First-principles data

We ran rev-vdW-DF2 on the band of the antisymmetric Si-Cl stretch of Cl bonded to Si (mixed with the skeletal bend at Si bonded to three Cl and O; 3 modes per cell) at the reacting site after the step Hf-O-H* + SiCl4 → Hf-O-SiCl3* + HCl (earlier: HfCl4 binds at O-H and loses Cl as HCl, then H2O replaces the grafted group's Cl with OH, releasing HCl (three times)) on α-cristobalite SiO2(101) with 4.9 single silanols per nm² (1.6 nm² cell) (remark: not checked against measurements; the product may have lower forms) and found that its out-of-plane IR intensity per cell is 180 km/mol.